Simulation summary

At the PBEsol level, InAlS2 in Cm shows a mean electron mass of 0.21 electron masses.
According to PBEsol, Ti2RuNi2Si5 in P4/mmm has a volume of 13 Å³ per atom.
According to r2SCAN, VFe4AlSi2 in R-3m (R-3m ordered phase, 50% dissimilar pairs) has a volume of 11 Å³ per atom.
According to PBEsol, Co5AlCu in I4mm has a volume of 11 Å³ per atom.